* NaTl₃F₆ (space group Fm-3m): r²SCAN total magnetic moment per atom 0.00 μ_B/atom
* NaNbO₂ (space group P6₃/mmc): r²SCAN+rVV10 total magnetic moment per atom 0.00 μ_B/atom
* SrBeGe (space group P6₃/mmc): r²SCAN total magnetic moment per atom 0.00 μ_B/atom
* Rb₂W₃Mo₃Te₆ (space group P-6): r²SCAN+rVV10 total magnetic moment per atom 0.00 μ_B/atom
* CsCr2F6 (space group P212121): r²SCAN+U total magnetic moment per atom 0.00 μ_B/atom
* Na2NiTiO4 (space group Pmma): r²SCAN total magnetic moment per atom 0.00 μ_B/atom
* LiLu2Cl6 (space group C2/m): r²SCAN total magnetic moment per atom 0.00 μ_B/atom
* Bi2Ti4O11 (space group C2/m): r²SCAN total magnetic moment per atom 0.00 μ_B/atom
* BeCO3 (space group R3): HSE total magnetic moment per atom 0.00 μ_B/atom
* EuAcO₂Se (space group P3m1): r²SCAN total magnetic moment per atom 1.20 μ_B/atom
* TiTaCu (space group P4/nmm): r²SCAN total magnetic moment per atom 0.00 μ_B/atom
* Y₆CoBi₂ (space group P-62m): r²SCAN total magnetic moment per atom 0.39 μ_B/atom
* TaWNi₃Ir₃ (space group Pm): r²SCAN total magnetic moment per atom 0.00 μ_B/atom
* PaIrIn (space group P-62m): r²SCAN total magnetic moment per atom 0.00 μ_B/atom
* CoTaO₄ (space group I4₁md): r²SCAN+U total magnetic moment per atom 0.00 μ_B/atom
* Na₂BeSiO₄ (space group C222₁): r²SCAN total magnetic moment per atom 0.00 μ_B/atom